Computed values

r2SCAN on r2SCAN+rVV10 geometries run on Pt(111) surface with a 1/4 ML (2×2) oxygen overlayer in fcc hollow sites, O atom (in C2H3O; bonded to C, and to Pt of the surface) of reacted acetic acid (split into C2H3O (on O and Pt) and OH (on Pt)), at a coverage of 0.94/nm² (remark: other products may be lower) finished: Bader charge of O (ground state) = -1.09 e, Bader charge of O (with the core hole, counting its charge) = -0.70 e, adsorbate's gain of Bader electrons with the core hole (which overstates the charge transfer) = 0.61
rev-vdW-DF2 run on surface reaction SiI2(a) → SiI(a) + I(a) on the Si termination of NbSi2(10-12) in the presence of 15.6 preadsorbed Si atoms per nm², surface cell area 1.53 nm² (remark: this method missed its lab check on clean surfaces' barriers; the surface itself rearranges; the layer rearranges into a lower form than its reference; an adsorbed state may be short-lived; the layer has a lower arrangement that the search missed; the layer is metastable) finished: activation barrier from the adsorbed reactant = 0.10 eV, reverse activation barrier from the separately adsorbed products = 0.56 eV
r2SCAN+rVV10 run on polar orthorhombic (Pca21) ZrO2 with Al on 3.12% of the cation sites and H on 1.56% of the anion sites, stress-free, one quasi-random Zr31AlO63H cell, uniform polarization reversal with oxygen crossing the cation planes, through Pbcm finished: volume per cation site (at the transition state) = 32.76 Å³, computed band gap (at the transition state) = 4.37 eV
DFT-HSE06 run on interstitial O near the interface of amorphous HfO2 on amorphous InGa3Zn2O8, 0.7 Å into the amorphous HfO2 from interface 1, bonded to 2 O at charge +2, bonded to 2 Hf + 2 Zn at charge -2 (remark: one site in one model) finished: net spin moment (charge state -1) = 1 μB, length of the O atom's shortest bond, to Zn (charge state -1) = 1.996 Å, intrinsic atomic orbital (IAO) charge of the O atom (charge state -1) = -0.73 e, largest Hirshfeld spin of one atom, on O (charge state -1) = 0.68 μB
r2SCAN-D4/SMD//B3LYP-D4 run on the aqueous cleavage of the Ge-O bond of Ge(OH)2F-OSiH3 (a cluster model of SiGe's oxide) by OH⁻, 3 further explicit waters, etchant at 1 mol/L, associative path (remark: this method missed its lab check) finished: Gibbs energy of the first intermediate relative to the separated reactants (adduct, 25 °C) = -15.7 kJ/mol, Gibbs energy of the second transition state relative to the separated reactants (H transfer, 25 °C) = -12.5 kJ/mol, Gibbs energy of the second intermediate relative to the separated reactants (adduct, 25 °C) = -13.0 kJ/mol, Gibbs energy of the third intermediate relative to the separated reactants (adduct, 25 °C) = -67.1 kJ/mol, Gibbs energy of the fourth transition state relative to the separated reactants (Ge-O breaks, 25 °C) = -21.8 kJ/mol
r2SCAN+rVV10 run on (101)-oriented α-cristobalite SiO2 with 4.9 single surface silanol groups per square nanometer, etch step (*NH)SiF2(CH3) + HF(g) → *NH2 + SiF3(CH3)(g) (HF breaking the last Si-N back bond), 1.63 nm² surface cell (remark: not checked against measurements) finished: adsorption energy before reaction (negative if bound) = -0.50 eV, reaction energy (from the separated reactants to the separated products) = -0.53 eV, reaction energy (from the separated reactants to the separated products, at the best site found) = -0.64 eV, reaction energy (from the separated reactants to the adsorbed products, before desorption) = -1.02 eV, desorption energy of the gaseous product = 0.49 eV
B3LYP-D4/C-PCM run on second transition state in the aqueous oxidation of the Si-Ge bond of Si(OH)3-GeH3 (a cluster model of SiGe) by H2O2 with F⁻, 3 further explicit waters, etchant at 1 mol/L, its parts already together, multistep oxidation; at this point: Si-Ge breaks finished: Si-Ge distance (bond to the leaving group) = 2.977 Å, magnitude of the imaginary frequency = 109 cm-1
DFT-r2SCAN run on alpha-Al2O3 (R-3c), C on Al's site next to Cl on O's site, in its lowest form at each charge (remark: the supercell may bias an open shell's anisotropy; not checked against measurements) finished: slope of the formation energy with tensile biaxial strain in the (001) plane (charge +1, Fermi level at the valence band top) = -220 meV/%, slope of the formation energy with tensile strain under uniaxial stress along [100] (charge +1, Fermi level at the valence band top, minimum over orientations) = -123 meV/%, slope of the formation energy with tensile strain under uniaxial stress along [100] (charge +1, Fermi level at the valence band top, maximum over orientations) = -31 meV/%
LAK with a full core hole on r2SCAN geometries run on InGaZnO4 in the amorphous phase, O atom (of those within 4 Å) whose 1s level changes most at an O vacancy (charge +2) (remark: such values missed their lab check; a learned potential made the glass; some sites include a lasting rearrangement of the glass) finished: onset of the O K-edge absorption (where the cross-section reaches 0.25 Mb, with 1 eV broadening, calibrated to ZnO's measured peak, mean over the 3 sites where it's bonded to 3 In) = 531.08 eV, onset of the O K-edge absorption (where the cross-section reaches 0.25 Mb, with 1 eV broadening, calibrated to ZnO's measured peak, mean over the 7 sites where it's bonded to 1 In and 2 Ga) = 532.15 eV, onset of the O K-edge absorption (where the cross-section reaches 0.25 Mb, with 1 eV broadening, calibrated to ZnO's measured peak, mean over the 8 sites where it's bonded to 1 In, 1 Ga and 1 Zn) = 531.59 eV
harmonic transition-state theory on r2SCAN+rVV10//rev-vdW-DF2 run on the reaction HCl* → Cl* + H* on Ni-terminated δ-Ni2Si(100) (axes b < a < c) precovered with 3.8 SiCl per nm², 1.05 nm² cell (remark: the same calculation in rev-vdW-DF2 missed its lab check on clean surfaces' barriers; any barrier to entering the layer is left out) finished: log10 of the reaction probability per collision from the gas (300 °C, if the layer doesn't block it) = 0.0
HSE06+D3(BJ)//r2SCAN+rVV10 run on single Au adatom on one-layer MoTe2, unreacted on the surface (remark: the same calculation in r2SCAN+rVV10 missed its lab check) finished: binding energy against the free atom (positive if bound) = 1.38 eV
rev-vdW-DF2//r2SCAN+rVV10 run on SiMe3Cl adsorbed on graphite(0001), 0.77 intact molecules per nm² (remark: not checked against measurements) finished: adsorption energy (negative if bound) = -0.39 eV
DFT (LDA) run on vacancy-compensated Sr-doped Pca2₁ Hf0.5Zr0.5O2, Sr on 3.12% of cation sites and vacancies on 1.56% of O sites, lattice-matched to the polar phase's (001) plane under +2% biaxial strain, own minimum-energy orientation, cation disorder from a single Zr16Hf15SrO63 SQS (remark: not checked against measurements) finished: shortest edge of the pseudocubic cell = 4.939 Å, middle edge of the pseudocubic cell = 5.103 Å, longest edge of the pseudocubic cell = 5.311 Å
PBEsol on rescaled r2SCAN geometries run on excess oxygen atom in a-Cu50Ta50, averaged over supercells, no ZPE correction (remark: not checked against measurements; the glass itself settled at a site, which makes this unsure; a most stable site has a host atom moved to another place, and a lower one may have been missed; a learned potential made the glass) finished: solution energy at the most stable site (per atom, from triplet O2 gas) = -4.07 eV
ωB97M-V/SMD//B3LYP-D4 run on neutral aqueous hydrolysis of Si(SiH3)3-H (a molecular model of silicon) at the Si–H bond, no additional explicit waters, 1 M etchant, direct pathway without adduct formation (remark: this method missed its lab check; the change with temperature is unreliable) finished: Gibbs energy barrier at 80 °C (largest rise from the reactants or any minimum reached first) = 194.6 kJ/mol, log10 of the Eyring rate per bond in s⁻¹ (80 °C, in pure water) = -15.9, Gibbs energy barrier at 160 °C (largest rise from the reactants or any minimum reached first) = 201.8 kJ/mol, log10 of the Eyring rate per bond in s⁻¹ (160 °C, in pure water) = -11.4
DFT-HSE06 run on wurtzite GaN (P63mc), Be on Ga's site next to Ca on Ga's site, net spin 1 μB at charge +1 and 0 μB at charge 0 finished: transition level above valence band (+1/0) = 0.44 eV, transition level below conduction band (+1/0) = 2.77 eV